First-principles data

Al(acac)(CH3)2 adsorbed on Al/Sc-terminated Al3Sc(111), acac: acetylacetonate
functional: rev-vdW-DF2
nearest-neighbour distance from adsorbate Al to surface Al: 2.75 Å
minimum adsorbate–surface Al–Sc distance: 3.03 Å
minimum adsorbate–surface C–Sc distance: 2.71 Å
minimum adsorbate–surface H–Sc distance: 2.25 Å
minimum adsorbate–surface O–Al distance: 1.91 Å
minimum adsorbate–surface O–Sc distance: 2.12 Å

Al(Me-amd) adsorbed on Al-terminated θ-CuAl2(001) precovered with 10.9 Al per nm², 1.46 nm² cell, Me-amd: N,N'-dimethylacetamidinate
functional: rev-vdW-DF2
remark: the surface itself rearranges
nearest-neighbour distance from adsorbate Al to surface Al: 2.66 Å
minimum adsorbate–surface N–Al distance: 1.93 Å
adsorbate Al–N bond length: 1.94 Å
longest intra-adsorbate C-N bond length: 1.47 Å
C–C bond length in the adsorbate: 1.51 Å

AlH(CH3)F adsorbed on an aluminum-terminated γ-TiAl(110) slab
functional: rev-vdW-DF2
nearest-neighbour distance from adsorbate Al to surface Al: 2.68 Å
minimum adsorbate–surface Al–Ti distance: 2.73 Å
minimum adsorbate–surface F–Al distance: 1.86 Å
minimum adsorbate–surface H–Ti distance: 1.87 Å
adsorbate Al–C bond length: 1.97 Å
adsorbate C–H bond length: 1.10 Å

AlH2(acac) adsorbed on Al-terminated RuAl(100), acac: acetylacetonate
functional: rev-vdW-DF2
nearest-neighbour distance from adsorbate Al to surface Al: 2.63 Å
minimum adsorbate–surface Al–Ru distance: 2.70 Å
minimum adsorbate–surface C–Al distance: 2.26 Å
minimum adsorbate–surface O–Al distance: 1.85 Å
minimum adsorbate–surface H–Al distance: 1.81 Å
longest carbon-carbon bond length in the adsorbate: 1.52 Å

AlH3Cl adsorbate on Al3Ti(110), Al-terminated
functional: rev-vdW-DF2
remark: some starts fell apart, so it may be short-lived
nearest-neighbour distance from adsorbate Al to surface Al: 2.58 Å
minimum adsorbate–surface Al–Ti distance: 2.72 Å
minimum adsorbate–surface H–Al distance: 1.76 Å
minimum adsorbate–surface H–Ti distance: 1.86 Å
adsorbate Al–Cl bond length: 2.14 Å
longest intra-adsorbate Al-H bond length: 1.95 Å

AlH(N(CH3)3)* on Al-terminated Al3Ta(110)
functional: rev-vdW-DF2
nearest-neighbour distance from adsorbate Al to surface Al: 2.57 Å
minimum adsorbate–surface Al–Ta distance: 2.70 Å
minimum adsorbate–surface H–Al distance: 1.90 Å
adsorbate Al–N bond length: 2.10 Å
longest intra-adsorbate C-N bond length: 1.49 Å
adsorbate Al–H bond length: 1.74 Å

AlH3(N(CH3)3) adsorbed on Al/Ni-terminated NiAl(110) precovered with 12.8 Al per nm², simulation cell of 0.94 nm² in the surface plane
functional: rev-vdW-DF2
nearest-neighbour distance from adsorbate Al to surface Al: 2.75 Å
minimum adsorbate–surface H–Al distance: 1.72 Å
adsorbate Al–N bond length: 2.12 Å
adsorbate C–N bond length: 1.49 Å
longest intra-adsorbate Al-H bond length: 1.79 Å